DFT results

Sb2Se2Te (R-3m), point defect Hg(Sb), 1/14 substitution by SOGGA -> theoretical widest band gap in the vicinity of the Fermi level 0.468 eV, theoretical gap between the highest occupied and lowest unoccupied levels 0.000 eV
K3NaP2O6F2 (P-3m1), neutral Li interstitial, 28-atom cell by hybrid DFT (HSE06) (remark: doubtful: the run may have ended in a false, metastable or unconverged electronic or spin state) -> theoretical widest band gap in the vicinity of the Fermi level 5.375 eV